DFT results

- H-terminated Si(001)-(2×1) under −1.5% in-plane strain, reaction H* + H* → H2(g) (recombinative desorption) with one atom from each of two neighbouring top atoms that aren't dimerised (SiH-H and SiH-H), in-plane supercell area 2.29 nm²: r²SCAN+rVV10 (remark: this method missed its lab check on barriers; a lower path may exist) activation barrier 2.69 eV, reverse barrier (from the adsorbed products) 2.56 eV
- low-cristobalite SiO2(101) with 4.9 single silanol groups per square nanometre, reaction OH* + MeSO3H → O3SMe* + H2O (surface group's replacement), in-plane supercell area 1.63 nm²: HSE06-D3(BJ)//r²SCAN+rVV10 (remark: not checked against measurements) activation barrier (from the adsorbed state) 0.95 eV, transition-state energy (relative to the separated reactants) -0.14 eV, reverse barrier (from the adsorbed products) 0.77 eV